gaseous ScCl2(NCO), name: dichloro(isocyanato)scandium by binary-encounter-Bethe (BEB) theory on G0W0 levels//ωB97X-D3(BJ) (remark: not checked against measurements) => Maxwellian EII rate coefficient at kT_e = 2 eV 2.3e-16 m³/s, Maxwellian EII rate coefficient at kT_e = 3 eV 2.4e-15 m³/s, Maxwellian EII rate coefficient at kT_e = 5 eV 1.8e-14 m³/s, Maxwellian EII rate coefficient at kT_e = 10 eV 9.8e-14 m³/s
gaseous CHCl2Br, name: bromodichloromethane by binary-encounter-Bethe (BEB) theory on G0W0 levels//ωB97X-D3(BJ) (remark: not checked against measurements) => Maxwellian EII rate coefficient at kT_e = 2 eV 2.7e-16 m³/s, Maxwellian EII rate coefficient at kT_e = 3 eV 2.6e-15 m³/s, Maxwellian EII rate coefficient at kT_e = 5 eV 1.8e-14 m³/s, Maxwellian EII rate coefficient at kT_e = 10 eV 9.4e-14 m³/s
gaseous Al(OEt)2, name: diethoxoaluminium by binary-encounter-Bethe (BEB) theory on G0W0 levels//ωB97X-D3(BJ) (remark: not checked against measurements) => Maxwellian EII rate coefficient at kT_e = 2 eV 5e-16 m³/s, Maxwellian EII rate coefficient at kT_e = 3 eV 3.8e-15 m³/s, Maxwellian EII rate coefficient at kT_e = 5 eV 2.4e-14 m³/s, Maxwellian EII rate coefficient at kT_e = 10 eV 1.3e-13 m³/s
gaseous Pd(OH)(hfac), name: (hexafluoroacetylacetonato)(hydroxo)palladium by binary-encounter-Bethe (BEB) theory on G0W0 levels//ωB97X-D3(BJ) (remark: not checked against measurements) => Maxwellian EII rate coefficient at kT_e = 2 eV 3.3e-16 m³/s, Maxwellian EII rate coefficient at kT_e = 3 eV 3e-15 m³/s, Maxwellian EII rate coefficient at kT_e = 5 eV 2.2e-14 m³/s, Maxwellian EII rate coefficient at kT_e = 10 eV 1.3e-13 m³/s
gaseous NbOCl2, name: dichlorooxoniobium by binary-encounter-Bethe (BEB) theory on G0W0 levels//ωB97X-D3(BJ) (remark: not checked against measurements) => Maxwellian EII rate coefficient at kT_e = 2 eV 2.4e-16 m³/s, Maxwellian EII rate coefficient at kT_e = 3 eV 2.3e-15 m³/s, Maxwellian EII rate coefficient at kT_e = 5 eV 1.6e-14 m³/s, Maxwellian EII rate coefficient at kT_e = 10 eV 8.6e-14 m³/s
gaseous Fe(CO)3(NCMe), name: (acetonitrile)tricarbonyliron by binary-encounter-Bethe (BEB) theory on Hartree-Fock orbitals with an ωB97M-V threshold (remark: not checked against measurements) => Maxwellian EII rate coefficient at kT_e = 2 eV 7.3e-16 m³/s, Maxwellian EII rate coefficient at kT_e = 3 eV 3.7e-15 m³/s, Maxwellian EII rate coefficient at kT_e = 5 eV 1.9e-14 m³/s
gaseous BMe2Br, name: bromodimethylborane by binary-encounter-Bethe (BEB) theory on G0W0 levels//ωB97X-D3(BJ) (remark: not checked against measurements) => Maxwellian EII rate coefficient at kT_e = 2 eV 2.8e-16 m³/s, Maxwellian EII rate coefficient at kT_e = 3 eV 2.5e-15 m³/s, Maxwellian EII rate coefficient at kT_e = 5 eV 1.7e-14 m³/s, Maxwellian EII rate coefficient at kT_e = 10 eV 9.1e-14 m³/s
gaseous Ni(EtCp)2, name: bis(ethylcyclopentadienyl)nickel by binary-encounter-Bethe (BEB) theory on G0W0 levels//ωB97X-D3(BJ) (remark: not checked against measurements) => Maxwellian EII rate coefficient at kT_e = 2 eV 1.8e-15 m³/s, Maxwellian EII rate coefficient at kT_e = 3 eV 1.1e-14 m³/s, Maxwellian EII rate coefficient at kT_e = 5 eV 5.9e-14 m³/s, Maxwellian EII rate coefficient at kT_e = 10 eV 2.8e-13 m³/s
gaseous PbS, name: lead monosulfide by binary-encounter-Bethe (BEB) theory on G0W0 levels//ωB97X-D3(BJ) (remark: not checked against measurements; too low, as an outer core shell is left out) => Maxwellian EII rate coefficient at kT_e = 2 eV 8.7e-16 m³/s, Maxwellian EII rate coefficient at kT_e = 3 eV 5.3e-15 m³/s, Maxwellian EII rate coefficient at kT_e = 5 eV 2.5e-14 m³/s, Maxwellian EII rate coefficient at kT_e = 10 eV 9.6e-14 m³/s
gaseous TiCl4(PMe3), name: tetrachloro(trimethylphosphine)titanium by binary-encounter-Bethe (BEB) theory on G0W0 levels//ωB97X-D3(BJ) (remark: not checked against measurements) => Maxwellian EII rate coefficient at kT_e = 2 eV 6.9e-16 m³/s, Maxwellian EII rate coefficient at kT_e = 3 eV 6.2e-15 m³/s, Maxwellian EII rate coefficient at kT_e = 5 eV 4.2e-14 m³/s, Maxwellian EII rate coefficient at kT_e = 10 eV 2.2e-13 m³/s
gaseous disilazane by binary-encounter-Bethe (BEB) theory on G0W0 levels//ωB97X-D3(BJ) (remark: not checked against measurements) => Maxwellian EII rate coefficient at kT_e = 2 eV 2.2e-16 m³/s, Maxwellian EII rate coefficient at kT_e = 3 eV 2.1e-15 m³/s, Maxwellian EII rate coefficient at kT_e = 5 eV 1.5e-14 m³/s, Maxwellian EII rate coefficient at kT_e = 10 eV 8.1e-14 m³/s
gaseous FeCp(CO)2, name: dicarbonyl(cyclopentadienyl)iron by binary-encounter-Bethe (BEB) theory on G0W0 levels//ωB97X-D3(BJ) (remark: not checked against measurements) => Maxwellian EII rate coefficient at kT_e = 2 eV 8.1e-16 m³/s, Maxwellian EII rate coefficient at kT_e = 3 eV 5e-15 m³/s, Maxwellian EII rate coefficient at kT_e = 5 eV 2.8e-14 m³/s, Maxwellian EII rate coefficient at kT_e = 10 eV 1.4e-13 m³/s
gaseous CF3NF2, name: pentafluoromethylamine by binary-encounter-Bethe (BEB) theory on G0W0 levels//ωB97X-D3(BJ) (remark: not checked against measurements) => Maxwellian EII rate coefficient at kT_e = 2 eV 1.9e-17 m³/s, Maxwellian EII rate coefficient at kT_e = 3 eV 3e-16 m³/s, Maxwellian EII rate coefficient at kT_e = 5 eV 3.6e-15 m³/s, Maxwellian EII rate coefficient at kT_e = 10 eV 3.2e-14 m³/s
gaseous Mn(CF3)(CO)5, name: pentacarbonyl(trifluoromethyl)manganese by binary-encounter-Bethe (BEB) theory on G0W0 levels//ωB97X-D3(BJ) (remark: not checked against measurements) => Maxwellian EII rate coefficient at kT_e = 2 eV 3e-16 m³/s, Maxwellian EII rate coefficient at kT_e = 3 eV 2.5e-15 m³/s, Maxwellian EII rate coefficient at kT_e = 5 eV 1.8e-14 m³/s, Maxwellian EII rate coefficient at kT_e = 10 eV 1.2e-13 m³/s
gaseous Hf(NMe2)3(OH), name: tris(dimethylamido)(hydroxo)hafnium by binary-encounter-Bethe (BEB) theory on G0W0 levels//ωB97X-D3(BJ) (remark: not checked against measurements) => Maxwellian EII rate coefficient at kT_e = 2 eV 1.4e-15 m³/s, Maxwellian EII rate coefficient at kT_e = 3 eV 9e-15 m³/s, Maxwellian EII rate coefficient at kT_e = 5 eV 5.1e-14 m³/s, Maxwellian EII rate coefficient at kT_e = 10 eV 2.4e-13 m³/s
gaseous W(C6H6)(CO)3, name: (benzene)tricarbonyltungsten by binary-encounter-Bethe (BEB) theory on G0W0 levels//ωB97X-D3(BJ) (remark: not checked against measurements) => Maxwellian EII rate coefficient at kT_e = 2 eV 2.1e-15 m³/s, Maxwellian EII rate coefficient at kT_e = 3 eV 1.1e-14 m³/s, Maxwellian EII rate coefficient at kT_e = 5 eV 5.1e-14 m³/s, Maxwellian EII rate coefficient at kT_e = 10 eV 2.2e-13 m³/s
gaseous Si(SiMe3)Cl3, name: trichloro(trimethylsilyl)silane by binary-encounter-Bethe (BEB) theory on G0W0 levels//ωB97X-D3(BJ) (remark: not checked against measurements) => Maxwellian EII rate coefficient at kT_e = 2 eV 4.8e-16 m³/s, Maxwellian EII rate coefficient at kT_e = 3 eV 4.6e-15 m³/s, Maxwellian EII rate coefficient at kT_e = 5 eV 3.4e-14 m³/s, Maxwellian EII rate coefficient at kT_e = 10 eV 1.8e-13 m³/s
gaseous GaF(OH), name: fluoro(hydroxo)gallium by binary-encounter-Bethe (BEB) theory on G0W0 levels//ωB97X-D3(BJ) (remark: not checked against measurements) => Maxwellian EII rate coefficient at kT_e = 2 eV 1e-16 m³/s, Maxwellian EII rate coefficient at kT_e = 3 eV 8.9e-16 m³/s, Maxwellian EII rate coefficient at kT_e = 5 eV 6.3e-15 m³/s, Maxwellian EII rate coefficient at kT_e = 10 eV 3.6e-14 m³/s
gaseous InCl3(NMe3), name: trichloro(trimethylamine)indium by binary-encounter-Bethe (BEB) theory on G0W0 levels//ωB97X-D3(BJ) (remark: not checked against measurements) => Maxwellian EII rate coefficient at kT_e = 2 eV 4.7e-16 m³/s, Maxwellian EII rate coefficient at kT_e = 3 eV 4.4e-15 m³/s, Maxwellian EII rate coefficient at kT_e = 5 eV 3.1e-14 m³/s, Maxwellian EII rate coefficient at kT_e = 10 eV 1.7e-13 m³/s
gaseous Cu(acac)(PF3), name: (acetylacetonato)(trifluorophosphine)copper by binary-encounter-Bethe (BEB) theory on G0W0 levels//ωB97X-D3(BJ) (remark: not checked against measurements) => Maxwellian EII rate coefficient at kT_e = 2 eV 6e-16 m³/s, Maxwellian EII rate coefficient at kT_e = 3 eV 4.3e-15 m³/s, Maxwellian EII rate coefficient at kT_e = 5 eV 2.7e-14 m³/s, Maxwellian EII rate coefficient at kT_e = 10 eV 1.5e-13 m³/s
gaseous IrO2F, name: fluorodioxoiridium by binary-encounter-Bethe (BEB) theory on Hartree-Fock orbitals with an ωB97M-V threshold (remark: not checked against measurements; its ionization threshold is unsure) => Maxwellian EII rate coefficient at kT_e = 2 eV 5.1e-17 m³/s, Maxwellian EII rate coefficient at kT_e = 3 eV 5.7e-16 m³/s, Maxwellian EII rate coefficient at kT_e = 5 eV 5.1e-15 m³/s
gaseous Zr(SiMe3)(OMe)3, name: trimethoxo(trimethylsilyl)zirconium by binary-encounter-Bethe (BEB) theory on G0W0 levels//ωB97X-D3(BJ) (remark: not checked against measurements) => Maxwellian EII rate coefficient at kT_e = 2 eV 1.3e-15 m³/s, Maxwellian EII rate coefficient at kT_e = 3 eV 9e-15 m³/s, Maxwellian EII rate coefficient at kT_e = 5 eV 5.2e-14 m³/s, Maxwellian EII rate coefficient at kT_e = 10 eV 2.5e-13 m³/s
gaseous InCl(AsH3), name: (arsine)chloroindium by binary-encounter-Bethe (BEB) theory on G0W0 levels//ωB97X-D3(BJ) (remark: not checked against measurements) => Maxwellian EII rate coefficient at kT_e = 2 eV 6.4e-16 m³/s, Maxwellian EII rate coefficient at kT_e = 3 eV 4.6e-15 m³/s, Maxwellian EII rate coefficient at kT_e = 5 eV 2.6e-14 m³/s, Maxwellian EII rate coefficient at kT_e = 10 eV 1.2e-13 m³/s
gaseous SnMe3(CF3), name: trimethyl(trifluoromethyl)tin by binary-encounter-Bethe (BEB) theory on Hartree-Fock orbitals with an ωB97M-V threshold (remark: not checked against measurements) => Maxwellian EII rate coefficient at kT_e = 2 eV 2.1e-16 m³/s, Maxwellian EII rate coefficient at kT_e = 3 eV 2e-15 m³/s
gaseous TaF3(NH2), name: amidotrifluorotantalum by binary-encounter-Bethe (BEB) theory on G0W0 levels//ωB97X-D3(BJ) (remark: not checked against measurements) => Maxwellian EII rate coefficient at kT_e = 2 eV 2.8e-16 m³/s, Maxwellian EII rate coefficient at kT_e = 3 eV 1.8e-15 m³/s, Maxwellian EII rate coefficient at kT_e = 5 eV 1.1e-14 m³/s, Maxwellian EII rate coefficient at kT_e = 10 eV 6.2e-14 m³/s
gaseous CoHCl, name: chlorohydridocobalt by binary-encounter-Bethe (BEB) theory on G0W0 levels//ωB97X-D3(BJ) (remark: not checked against measurements) => Maxwellian EII rate coefficient at kT_e = 2 eV 1.6e-16 m³/s, Maxwellian EII rate coefficient at kT_e = 3 eV 1.4e-15 m³/s, Maxwellian EII rate coefficient at kT_e = 5 eV 9.8e-15 m³/s, Maxwellian EII rate coefficient at kT_e = 10 eV 5.1e-14 m³/s
gaseous SiFCl2I, name: dichlorofluoroiodosilane by binary-encounter-Bethe (BEB) theory on G0W0 levels//ωB97X-D3(BJ) (remark: not checked against measurements) => Maxwellian EII rate coefficient at kT_e = 2 eV 3.2e-16 m³/s, Maxwellian EII rate coefficient at kT_e = 3 eV 2.9e-15 m³/s, Maxwellian EII rate coefficient at kT_e = 5 eV 2e-14 m³/s, Maxwellian EII rate coefficient at kT_e = 10 eV 1.1e-13 m³/s
gaseous AlO2, name: aluminium dioxide by binary-encounter-Bethe (BEB) theory on G0W0 levels//ωB97X-D3(BJ) (remark: not checked against measurements) => Maxwellian EII rate coefficient at kT_e = 2 eV 1.6e-16 m³/s, Maxwellian EII rate coefficient at kT_e = 3 eV 1.3e-15 m³/s, Maxwellian EII rate coefficient at kT_e = 5 eV 8.5e-15 m³/s, Maxwellian EII rate coefficient at kT_e = 10 eV 4.3e-14 m³/s
gaseous Y(OH)2, name: dihydroxoyttrium by binary-encounter-Bethe (BEB) theory on G0W0 levels//ωB97X-D3(BJ) (remark: not checked against measurements) => Maxwellian EII rate coefficient at kT_e = 2 eV 2.2e-15 m³/s, Maxwellian EII rate coefficient at kT_e = 3 eV 8.1e-15 m³/s, Maxwellian EII rate coefficient at kT_e = 5 eV 2.8e-14 m³/s, Maxwellian EII rate coefficient at kT_e = 10 eV 9.4e-14 m³/s
gaseous Ge(vinyl)4, name: tetravinylgermane by binary-encounter-Bethe (BEB) theory on G0W0 levels//ωB97X-D3(BJ) (remark: not checked against measurements) => Maxwellian EII rate coefficient at kT_e = 2 eV 7.4e-16 m³/s, Maxwellian EII rate coefficient at kT_e = 3 eV 5.8e-15 m³/s, Maxwellian EII rate coefficient at kT_e = 5 eV 3.7e-14 m³/s, Maxwellian EII rate coefficient at kT_e = 10 eV 1.8e-13 m³/s
gaseous Sc(NH2)(OiPr)2, name: amidodiisopropoxoscandium by binary-encounter-Bethe (BEB) theory on Hartree-Fock orbitals with an ωB97M-V threshold (remark: not checked against measurements) => Maxwellian EII rate coefficient at kT_e = 2 eV 4.6e-16 m³/s, Maxwellian EII rate coefficient at kT_e = 3 eV 3.9e-15 m³/s, Maxwellian EII rate coefficient at kT_e = 5 eV 2.8e-14 m³/s, Maxwellian EII rate coefficient at kT_e = 10 eV 1.5e-13 m³/s
gaseous CF3CF2CH3, name: 1,1,1,2,2-pentafluoropropane by binary-encounter-Bethe (BEB) theory on G0W0 levels//ωB97X-D3(BJ) (remark: not checked against measurements) => Maxwellian EII rate coefficient at kT_e = 2 eV 2.7e-17 m³/s, Maxwellian EII rate coefficient at kT_e = 3 eV 4.7e-16 m³/s, Maxwellian EII rate coefficient at kT_e = 5 eV 5.5e-15 m³/s, Maxwellian EII rate coefficient at kT_e = 10 eV 4.6e-14 m³/s